Ba2N2Te (space group C2/m, monoclinic) was studied in r²SCAN+rVV10, where its first-neighbor distance r(N–N) equals 1.24 Å, its closest Ba–N contact distance equals 2.74 Å and its closest Ba–Te contact distance equals 3.40 Å.
V2IrGa (space group Immm, orthorhombic) was studied in r2SCAN, where its V 3d PDOS per atom integrated over occupied states equals 4.0, its band center ε_3d − EF of occupied V states equals -1.72 eV, its Ir 5d PDOS per atom integrated over occupied states equals 8.0, its band center ε_5d − EF of occupied Ir states equals -3.71 eV, its Ga 4s PDOS per atom integrated over occupied states equals 1.1 and its band center ε_4s − EF of occupied Ga states equals -7.99 eV.
Within r2SCAN, La3Ni8Au (space group R3m) is found to have an enthalpy of formation of -0.28 eV/atom.
Within r2SCAN, SrCaPtAu (space group F-43m, cubic) is found to have a closest Ca–Pt contact distance of 3.15 Å, a closest Sr–Au contact distance of 3.15 Å and a closest Sr–Pt contact distance of 3.15 Å.
CsRbAuSb (space group P21/m, monoclinic) was studied in r²SCAN+rVV10, where its magnitude of CQ(Rb) equals 1.70 MHz, its highest-frequency Rb NQR line equals 0.883 MHz, its Vzz(Sb) equals -14.2 ×10²¹ V/m², its asymmetry parameter η of the Sb EFG tensor equals 0.25, its magnitude of CQ(Sb) equals 186 MHz and its highest-frequency Sb NQR line equals 55.1 MHz.
Within r²SCAN shifted to the HSE06 gap, Na4Tb3BiS8 (space group R-3m, rhombohedral) is found to have a refractive index at 589 nm (E ⊥ c) of 2.56 and a c-axis refractive index at 589 nm of 2.37.
RbSrVBr6 (space group P-31c, trigonal) was studied in r²SCAN+U+rVV10, where its electron DOS mass mde equals 3.5 m₀, its conduction band effective density of states Nc at 300 K equals 1.7e+20 per cm³, its CB1–CB2 separation within the CBM spin channel equals 0.00 eV, its separation between Ec↑ and Ec↓ equals 1.26 eV, its hole effective mass equals 15 m₀ and its mh* (DOS) equals 8.9 m₀.
C2H3CuN4S (space group P21/c, monoclinic) was studied in r²SCAN+rVV10, where its mh* (∥ c) equals 6.8 m₀ and its hole effective mass along b equals 19 m₀.